{"formula": "α-cristobalite SiO2(101) with 4.9 single silanols per nm²", "case": "reaction O-Zr(C5H5)(NMe2)2* + H2O → O-Zr(C5H5)(NMe2)(OH)* + HNMe2 (co-reactant's ligand exchange; following O-H* + ZrCp(NMe2)3 → O-Zr(C5H5)(NMe2)2* + HNMe2; the grafted Zr is bonded to one O of the surface), 1.63 nm² cell", "xc": "r2SCAN+rVV10", "length of the newly formed Zr-O bond in the product [Å]": 1.97, "length of the newly formed H-O bond in the product [Å]": 0.98}
{"formula": "amorphous HfO2 with 6.7 OH per nm²", "case": "reaction ZrCl4 → ZrCl3* + Cl*, 1.19 nm² cell", "xc": "r2SCAN+rVV10", "remark": "one patch of a glass that a learned potential made", "Zr–O bond length of the newly formed bond in the product [Å]": 2.03, "Cl–Hf bond length of the newly formed bond in the product [Å]": 2.57}